GaAs$_{0.875}$P$_{0.125}$/In$_{0.5}$Ga$_{0.5}$P heterostructure, (001) orientation, at the in-plane lattice constant of In$_{0.125}$Al$_{0.875}$As; HSE06+SOC; conduction band offset ΔE$_{c}$ (positive if lower in GaAs$_{0.875}$P$_{0.125}$): 0.156 eV; valence band offset ΔE$_{v}$ (positive if lower in In$_{0.5}$Ga$_{0.5}$P): 0.431 eV; calculated band gap E$_{g}$ of GaAs$_{0.875}$P$_{0.125}$: 1.220 eV; calculated band gap E$_{g}$ of In$_{0.5}$Ga$_{0.5}$P: 1.807 eV
In0.125Al0.6875Ga0.1875As/InP on InP(001); HSE06+SOC; conduction band offset ΔE$_{c}$ (positive if lower in In$_{0.125}$Al$_{0.6875}$Ga$_{0.1875}$As): -0.499 eV; valence band offset ΔE$_{v}$ (positive if lower in InP): 0.218 eV; calculated band gap E$_{g}$ of In$_{0.125}$Al$_{0.6875}$Ga$_{0.1875}$As: 1.665 eV; calculated band gap E$_{g}$ of InP: 1.384 eV
SrSn0.5Ti0.5O3/Sr0.5Pb0.5TiO3 on KTaO3(001); a dielectric-dependent hybrid+SOC (remark: this method failed a lab check: barrier for electrons); conduction band offset ΔE$_{c}$ (positive if lower in SrSn$_{0.5}$Ti$_{0.5}$O$_{3}$): -1.313 eV
GaSb/In0.1875Al0.8125As0.125Sb0.875 on GaSb(001); HSE06+SOC; conduction band offset ΔE$_{c}$ (positive if lower in GaSb): 0.441 eV; valence band offset ΔE$_{v}$ (positive if lower in In$_{0.1875}$Al$_{0.8125}$As$_{0.125}$Sb$_{0.875}$): 0.379 eV; calculated band gap E$_{g}$ of GaSb: 0.589 eV; calculated band gap E$_{g}$ of In$_{0.1875}$Al$_{0.8125}$As$_{0.125}$Sb$_{0.875}$: 1.409 eV
GaAs$_{0.6875}$P$_{0.3125}$/In$_{0.625}$Al$_{0.375}$P heterostructure, (001) orientation, at the in-plane lattice constant of GaAs; HSE06+SOC; conduction band offset ΔE$_{c}$ (positive if lower in GaAs$_{0.6875}$P$_{0.3125}$): 0.118 eV; valence band offset ΔE$_{v}$ (positive if lower in In$_{0.625}$Al$_{0.375}$P): 0.518 eV; calculated band gap E$_{g}$ of GaAs$_{0.6875}$P$_{0.3125}$: 1.550 eV; calculated band gap E$_{g}$ of In$_{0.625}$Al$_{0.375}$P: 2.185 eV
Cd$_{0.25}$Mg$_{0.75}$S$_{0.5625}$Te$_{0.4375}$/Zn$_{0.3125}$Cd$_{0.6875}$Se heterostructure, (110) orientation, at the in-plane lattice constant of GaSb; HSE06+SOC; conduction band offset ΔE$_{c}$ (positive if lower in Cd$_{0.25}$Mg$_{0.75}$S$_{0.5625}$Te$_{0.4375}$): -0.928 eV; valence band offset ΔE$_{v}$ (positive if lower in Zn$_{0.3125}$Cd$_{0.6875}$Se): -0.003 eV; calculated band gap E$_{g}$ of Cd$_{0.25}$Mg$_{0.75}$S$_{0.5625}$Te$_{0.4375}$: 2.319 eV; calculated band gap E$_{g}$ of Zn$_{0.3125}$Cd$_{0.6875}$Se: 1.389 eV
β-In$_{0.25}$Ga$_{1.75}$O$_{3}$/β-Al$_{0.5}$In$_{0.25}$Ga$_{1.25}$O$_{3}$ heterostructure, (010) orientation, at the in-plane lattice constant of β-In$_{0.25}$Ga$_{1.75}$O$_{3}$; a dielectric-dependent hybrid+SOC; conduction band offset ΔE$_{c}$ (positive if lower in β-In$_{0.25}$Ga$_{1.75}$O$_{3}$): 0.427 eV; calculated band gap E$_{g}$ of β-In$_{0.25}$Ga$_{1.75}$O$_{3}$: 4.747 eV; calculated band gap E$_{g}$ of β-Al$_{0.5}$In$_{0.25}$Ga$_{1.25}$O$_{3}$: 5.067 eV
Zn$_{0.9375}$Cd$_{0.0625}$S$_{0.125}$Te$_{0.875}$/Cd$_{0.3125}$Mg$_{0.6875}$S heterostructure, (110) orientation, at the in-plane lattice constant of InP; HSE06+SOC; conduction band offset ΔE$_{c}$ (positive if lower in Zn$_{0.9375}$Cd$_{0.0625}$S$_{0.125}$Te$_{0.875}$): -0.574 eV; valence band offset ΔE$_{v}$ (positive if lower in Cd$_{0.3125}$Mg$_{0.6875}$S): 1.951 eV; calculated band gap E$_{g}$ of Zn$_{0.9375}$Cd$_{0.0625}$S$_{0.125}$Te$_{0.875}$: 1.813 eV; calculated band gap E$_{g}$ of Cd$_{0.3125}$Mg$_{0.6875}$S: 3.189 eV
β-Al$_{0.5}$In$_{0.25}$Ga$_{1.25}$O$_{3}$/β-Al$_{0.5}$Ga$_{1.5}$O$_{3}$ heterostructure, (001) orientation, at the in-plane lattice constant of β-Al$_{0.5}$Ga$_{1.5}$O$_{3}$; a dielectric-dependent hybrid+SOC; conduction band offset ΔE$_{c}$ (positive if lower in β-Al$_{0.5}$In$_{0.25}$Ga$_{1.25}$O$_{3}$): 0.239 eV; calculated band gap E$_{g}$ of β-Al$_{0.5}$In$_{0.25}$Ga$_{1.25}$O$_{3}$: 5.241 eV; calculated band gap E$_{g}$ of β-Al$_{0.5}$Ga$_{1.5}$O$_{3}$: 5.547 eV
Si0.84375Ge0.15625/Si0.96875Sn0.03125 on Si0.75Ge0.25(001); HSE06+SOC; conduction band offset ΔE$_{c}$ (positive if lower in Si$_{0.84375}$Ge$_{0.15625}$): -0.057 eV; valence band offset ΔE$_{v}$ (positive if lower in Si$_{0.96875}$Sn$_{0.03125}$): 0.030 eV; calculated band gap E$_{g}$ of Si$_{0.84375}$Ge$_{0.15625}$: 1.009 eV; calculated band gap E$_{g}$ of Si$_{0.96875}$Sn$_{0.03125}$: 0.982 eV
In$_{0.0625}$Ga$_{0.9375}$Sb/aluminum antimonide heterostructure, (001) orientation, at the in-plane lattice constant of GaSb; HSE06+SOC; conduction band offset ΔE$_{c}$ (positive if lower in In$_{0.0625}$Ga$_{0.9375}$Sb): 0.491 eV; valence band offset ΔE$_{v}$ (positive if lower in AlSb): 0.466 eV; calculated band gap E$_{g}$ of In$_{0.0625}$Ga$_{0.9375}$Sb: 0.499 eV; calculated band gap E$_{g}$ of AlSb: 1.456 eV
In$_{0.8125}$Ga$_{0.1875}$As$_{0.3125}$P$_{0.6875}$/indium phosphide heterostructure, (110) orientation, at the in-plane lattice constant of InP; HSE06+SOC; conduction band offset ΔE$_{c}$ (positive if lower in In$_{0.8125}$Ga$_{0.1875}$As$_{0.3125}$P$_{0.6875}$): 0.118 eV; valence band offset ΔE$_{v}$ (positive if lower in InP): 0.181 eV; calculated band gap E$_{g}$ of In$_{0.8125}$Ga$_{0.1875}$As$_{0.3125}$P$_{0.6875}$: 1.085 eV; calculated band gap E$_{g}$ of InP: 1.384 eV
Cd0.0625Mg0.9375Se0.75Te0.25/Hg0.3125Mg0.6875Se on Hg0.3125Mg0.6875Se(001); HSE06+SOC; conduction band offset ΔE$_{c}$ (positive if lower in Cd$_{0.0625}$Mg$_{0.9375}$Se$_{0.75}$Te$_{0.25}$): -0.950 eV; valence band offset ΔE$_{v}$ (positive if lower in Hg$_{0.3125}$Mg$_{0.6875}$Se): 0.084 eV; calculated band gap E$_{g}$ of Cd$_{0.0625}$Mg$_{0.9375}$Se$_{0.75}$Te$_{0.25}$: 2.786 eV; calculated band gap E$_{g}$ of Hg$_{0.3125}$Mg$_{0.6875}$Se: 1.920 eV
barium stannate/KTa$_{0.25}$Sb$_{0.75}$O$_{3}$ heterostructure, (001) orientation, at the in-plane lattice constant of SrHf$_{0.5}$Sn$_{0.5}$O$_{3}$; a dielectric-dependent hybrid+SOC (remark: this method failed a lab check: barrier for electrons); conduction band offset ΔE$_{c}$ (positive if lower in BaSnO$_{3}$): -0.662 eV
In$_{0.75}$Al$_{0.25}$As$_{0.5625}$P$_{0.4375}$/In$_{0.625}$Al$_{0.375}$As heterostructure, (001) orientation, at the in-plane lattice constant of InP; HSE06+SOC; conduction band offset ΔE$_{c}$ (positive if lower in In$_{0.75}$Al$_{0.25}$As$_{0.5625}$P$_{0.4375}$): -0.028 eV; valence band offset ΔE$_{v}$ (positive if lower in In$_{0.625}$Al$_{0.375}$As): -0.129 eV; calculated band gap E$_{g}$ of In$_{0.75}$Al$_{0.25}$As$_{0.5625}$P$_{0.4375}$: 1.305 eV; calculated band gap E$_{g}$ of In$_{0.625}$Al$_{0.375}$As: 1.149 eV
Al$_{0.0625}$Ga$_{0.9375}$P/AlP$_{0.9375}$Sb$_{0.0625}$ heterostructure, (001) orientation, at the in-plane lattice constant of GaP; HSE06+SOC; conduction band offset ΔE$_{c}$ (positive if lower in Al$_{0.0625}$Ga$_{0.9375}$P): -0.610 eV; valence band offset ΔE$_{v}$ (positive if lower in AlP$_{0.9375}$Sb$_{0.0625}$): 0.127 eV; calculated band gap E$_{g}$ of Al$_{0.0625}$Ga$_{0.9375}$P: 2.225 eV; calculated band gap E$_{g}$ of AlP$_{0.9375}$Sb$_{0.0625}$: 1.742 eV